Computed values

TiPdAl [P6_3/mmc], ε_biax = -1% in the (0001) plane | EAM (force field) | total energy per atom referenced to zero strain 2.008 meV/atom | mean in-plane stress (negative in compression) -1.896 GPa
NaCl-type magnesium selenide, uniaxial [111] strain of -2.25%, laterally clamped | PBEsol | total energy per atom referenced to zero strain 4.125 meV/atom | stress along the uniaxial loading direction (positive for tension) -2.870 GPa